Calculated properties

## α-alumina in R-3c, no. 167, palladium atom occupying an aluminum lattice site (PdAl), charge 0, spin 1/2, about C1 symmetry
r2SCAN on HSE06 geometries results
total aluminum spin population: 0.00 electrons
total oxygen spin population: 0.39 electrons
total palladium spin population: 0.61 electrons